Computed values

Sr3SbN in P63/mmc | r2SCAN+rVV10 | density-of-states mass of conduction electrons 0.98 m_0 | effective density of states for electrons at T = 300 K 2.4e+19 per cm³ | energy separation to the next conduction band 0.22 eV | effective mass of holes 0.29 m_0 | valence band DOS mass 0.33 m_0 | effective density of states in the valence band at 300 K 4.8e+18 per cm³
rubidium silver sulfide (RbAg₅S₃) in No. 190 | r²SCAN | density-of-states mass of conduction electrons 0.19 m_0 | effective density of states for electrons at T = 300 K 2e+18 per cm³ | energy separation to the next conduction band 0.70 eV | effective mass of holes 1.2 m_0 | valence band DOS mass 2.0 m_0 | effective density of states in the valence band at 300 K 7.2e+19 per cm³
BaIO₆Y in No. 149 | r²SCAN | density-of-states mass of conduction electrons 0.62 m_0 | effective density of states for electrons at T = 300 K 1.2e+19 per cm³ | energy separation to the next conduction band 3.57 eV | effective mass of holes 4.5 m_0 | valence band DOS mass 3.6 m_0 | effective density of states in the valence band at 300 K 1.7e+20 per cm³
lithium chromium hydride (Li₃CrH₇) in No. 8 | r²SCAN | density-of-states mass of conduction electrons 3.0 m_0 | effective density of states for electrons at T = 300 K 1.3e+20 per cm³ | splitting between the lowest CB and the next like-spin CB 0.22 eV | effective mass of holes 38 m_0 | valence band DOS mass 38 m_0 | effective density of states in the valence band at 300 K 6e+21 per cm³
mercury nickel osmium oxide (HgNiOsO₆) in No. 149 | r2SCAN+U | density-of-states mass of conduction electrons 1.8 m_0 | effective density of states for electrons at T = 300 K 6e+19 per cm³ | splitting between the lowest CB and the next like-spin CB 0.17 eV | effective mass of holes 1.5 m_0 | valence band DOS mass 2.1 m_0 | effective density of states in the valence band at 300 K 7.9e+19 per cm³
Cl₇Mo₂N in No. 2 | r2SCAN+U+rVV10 | density-of-states mass of conduction electrons 4.4 m_0 | effective density of states for electrons at T = 300 K 2.3e+20 per cm³ | splitting between the lowest CB and the next like-spin CB 0.02 eV | exchange splitting between the conduction band minima of the two spin channels 0.62 eV | effective mass of holes 13 m_0 | valence band DOS mass 6.0 m_0
RaSc2F8 in C2/m | r²SCAN | density-of-states mass of conduction electrons 11 m_0 | effective density of states for electrons at T = 300 K 9.2e+20 per cm³ | energy separation to the next conduction band 0.02 eV | effective mass of holes 12 m_0 | valence band DOS mass 14 m_0 | effective density of states in the valence band at 300 K 1.3e+21 per cm³
bismuth aluminum bromide (BiAlBr₆) in No. 2 | r2SCAN+rVV10 | density-of-states mass of conduction electrons 1.1 m_0 | effective density of states for electrons at T = 300 K 3.1e+19 per cm³ | energy separation to the next conduction band 0.29 eV | effective mass of holes 5.2 m_0 | valence band DOS mass 7.5 m_0 | effective density of states in the valence band at 300 K 5.2e+20 per cm³
iron silicide (FeSi₆₄) in No. 215 | r²SCAN | density-of-states mass of conduction electrons 0.69 m_0 | effective density of states for electrons at T = 300 K 1.4e+19 per cm³ | splitting between the lowest CB and the next like-spin CB 0.05 eV | effective mass of holes 2.9 m_0 | valence band DOS mass 3.8 m_0 | effective density of states in the valence band at 300 K 1.8e+20 per cm³
rubidium lithium iridium hydride (Rb₂LiIrH₆) in No. 164 | r²SCAN | density-of-states mass of conduction electrons 2.7 m_0 | effective density of states for electrons at T = 300 K 1.1e+20 per cm³ | energy separation to the next conduction band 0.36 eV | effective mass of holes 28 m_0 | valence band DOS mass 30 m_0 | effective density of states in the valence band at 300 K 4e+21 per cm³
HgZnO2 in R-3m | r²SCAN | density-of-states mass of conduction electrons 0.38 m_0 | effective density of states for electrons at T = 300 K 6e+18 per cm³ | energy separation to the next conduction band 4.35 eV | effective mass of holes 1.3 m_0 | valence band DOS mass 6.0 m_0 | effective density of states in the valence band at 300 K 3.7e+20 per cm³
F₂OSeY₂ in No. 176 | r²SCAN | density-of-states mass of conduction electrons 4.9 m_0 | effective density of states for electrons at T = 300 K 2.8e+20 per cm³ | energy separation to the next conduction band 0.00 eV | effective mass of holes 1.2 m_0 | valence band DOS mass 5.7 m_0 | effective density of states in the valence band at 300 K 3.4e+20 per cm³
Cu₂Gd₂O₂STe in No. 99 | r²SCAN | density-of-states mass of conduction electrons 0.30 m_0 | effective density of states for electrons at T = 300 K 4.1e+18 per cm³ | splitting between the lowest CB and the next like-spin CB 0.41 eV | exchange splitting between the conduction band minima of the two spin channels 0.25 eV | effective mass of holes 0.62 m_0 | valence band DOS mass 2.4 m_0
C6H5N2O6Rb in P21/c | r2SCAN+rVV10 | density-of-states mass of conduction electrons 9.9 m_0 | effective density of states for electrons at T = 300 K 7.8e+20 per cm³ | energy separation to the next conduction band 0.00 eV | effective mass of holes 27 m_0 | valence band DOS mass 20 m_0 | effective density of states in the valence band at 300 K 2.2e+21 per cm³
F₃Ge in No. 132 | r²SCAN | density-of-states mass of conduction electrons 1.0 m_0 | effective density of states for electrons at T = 300 K 2.6e+19 per cm³ | energy separation to the next conduction band 0.82 eV | effective mass of holes 1.1 m_0 | valence band DOS mass 1.9 m_0 | effective density of states in the valence band at 300 K 6.6e+19 per cm³
C₁₄H₃₄CuN₄O₁₈S₂ in No. 2 | r2SCAN+rVV10 | density-of-states mass of conduction electrons 15 m_0 | effective density of states for electrons at T = 300 K 1.5e+21 per cm³ | splitting between the lowest CB and the next like-spin CB 1.75 eV | exchange splitting between the conduction band minima of the two spin channels 1.75 eV | valence band DOS mass 12 m_0 | effective density of states in the valence band at 300 K 1e+21 per cm³
thallium lead rhodium fluoride (TlPbRhF₆) in No. 163 | r²SCAN | density-of-states mass of conduction electrons 9.2 m_0 | effective density of states for electrons at T = 300 K 7e+20 per cm³ | energy separation to the next conduction band 0.00 eV | effective mass of holes 12 m_0 | valence band DOS mass 18 m_0 | effective density of states in the valence band at 300 K 1.9e+21 per cm³
Cl₃GeH₃S in No. 8 | r2SCAN+rVV10 | density-of-states mass of conduction electrons 1.4 m_0 | effective density of states for electrons at T = 300 K 4.3e+19 per cm³ | energy separation to the next conduction band 0.00 eV | effective mass of holes 0.31 m_0 | valence band DOS mass 0.30 m_0 | effective density of states in the valence band at 300 K 4.2e+18 per cm³
C15H13NO4 in P-1 | r2SCAN+rVV10 | density-of-states mass of conduction electrons 8.4 m_0 | effective density of states for electrons at T = 300 K 6.1e+20 per cm³ | energy separation to the next conduction band 0.00 eV | effective mass of holes 8.0 m_0 | valence band DOS mass 6.0 m_0 | effective density of states in the valence band at 300 K 3.6e+20 per cm³
C21H15FO in C2 | r2SCAN+rVV10 | density-of-states mass of conduction electrons 2.2 m_0 | effective density of states for electrons at T = 300 K 8.2e+19 per cm³ | energy separation to the next conduction band 0.18 eV | valence band DOS mass 18 m_0 | effective density of states in the valence band at 300 K 1.9e+21 per cm³ | energy spacing of the two uppermost valence bands 0.00 eV
H₂KO₄P in No. 43 | r²SCAN | density-of-states mass of conduction electrons 0.52 m_0 | effective density of states for electrons at T = 300 K 9.4e+18 per cm³ | energy separation to the next conduction band 2.45 eV | effective mass of holes 16 m_0 | valence band DOS mass 21 m_0 | effective density of states in the valence band at 300 K 2.3e+21 per cm³
barium molybdenum nitride (Ba₂MoN₃) in No. 2 | r²SCAN | density-of-states mass of conduction electrons 1.2 m_0 | effective density of states for electrons at T = 300 K 3.4e+19 per cm³ | energy separation to the next conduction band 0.53 eV | effective mass of holes 4.7 m_0 | valence band DOS mass 6.4 m_0 | effective density of states in the valence band at 300 K 4e+20 per cm³
SrAu2F8 in Pnnm | r²SCAN | density-of-states mass of conduction electrons 12 m_0 | effective density of states for electrons at T = 300 K 1e+21 per cm³ | energy separation to the next conduction band 0.00 eV | effective mass of holes 13 m_0 | valence band DOS mass 18 m_0 | effective density of states in the valence band at 300 K 1.9e+21 per cm³
potassium sodium iridium chloride (KNaIrCl₆) in No. 163 | r2SCAN+rVV10 | density-of-states mass of conduction electrons 6.4 m_0 | effective density of states for electrons at T = 300 K 4e+20 per cm³ | splitting between the lowest CB and the next like-spin CB 0.01 eV | effective mass of holes 11 m_0 | valence band DOS mass 8.4 m_0 | effective density of states in the valence band at 300 K 6.1e+20 per cm³
AgAlSe2 in P3m1 | r²SCAN | density-of-states mass of conduction electrons 0.18 m_0 | effective density of states for electrons at T = 300 K 1.9e+18 per cm³ | energy separation to the next conduction band 2.78 eV | effective mass of holes 0.63 m_0 | valence band DOS mass 2.7 m_0 | effective density of states in the valence band at 300 K 1.1e+20 per cm³
FeSn3(PO4)6 in R3 | r2SCAN+U | density-of-states mass of conduction electrons 2.5 m_0 | effective density of states for electrons at T = 300 K 1e+20 per cm³ | splitting between the lowest CB and the next like-spin CB 0.05 eV | exchange splitting between the conduction band minima of the two spin channels 4.64 eV | effective mass of holes 28 m_0 | valence band DOS mass 15 m_0
RbSO2Br in Pmmn | r2SCAN+rVV10 | density-of-states mass of conduction electrons 5.3 m_0 | effective density of states for electrons at T = 300 K 3e+20 per cm³ | energy separation to the next conduction band 0.00 eV | effective mass of holes 0.70 m_0 | valence band DOS mass 9.0 m_0 | effective density of states in the valence band at 300 K 6.8e+20 per cm³
BBe₂BrO₃ in No. 167 | r²SCAN | density-of-states mass of conduction electrons 0.46 m_0 | effective density of states for electrons at T = 300 K 7.7e+18 per cm³ | energy separation to the next conduction band 0.32 eV | effective mass of holes 2.8 m_0 | valence band DOS mass 3.8 m_0 | effective density of states in the valence band at 300 K 1.8e+20 per cm³
C₂₈H₂₄N₈O₁₀Zn in No. 2 | r2SCAN+rVV10 | density-of-states mass of conduction electrons 8.6 m_0 | effective density of states for electrons at T = 300 K 6.3e+20 per cm³ | energy separation to the next conduction band 0.45 eV | effective mass of holes 20 m_0 | valence band DOS mass 11 m_0 | effective density of states in the valence band at 300 K 9.3e+20 per cm³
C₁₂H₈Cl₂N₂ in No. 14 | r2SCAN+rVV10 | density-of-states mass of conduction electrons 11 m_0 | effective density of states for electrons at T = 300 K 9.5e+20 per cm³ | energy separation to the next conduction band 0.00 eV | effective mass of holes 18 m_0 | valence band DOS mass 16 m_0 | effective density of states in the valence band at 300 K 1.7e+21 per cm³
Cr₂O₁₂Se₄Sr in No. 10 | r2SCAN+U | density-of-states mass of conduction electrons 7.0 m_0 | effective density of states for electrons at T = 300 K 4.7e+20 per cm³ | splitting between the lowest CB and the next like-spin CB 0.02 eV | effective mass of holes 13 m_0 | valence band DOS mass 14 m_0 | effective density of states in the valence band at 300 K 1.3e+21 per cm³
rubidium actinium vanadium oxide (Rb₃AcV₂O₈) in No. 164 | r²SCAN | density-of-states mass of conduction electrons 2.8 m_0 | effective density of states for electrons at T = 300 K 1.2e+20 per cm³ | energy separation to the next conduction band 0.00 eV | effective mass of holes 6.7 m_0 | valence band DOS mass 17 m_0 | effective density of states in the valence band at 300 K 1.8e+21 per cm³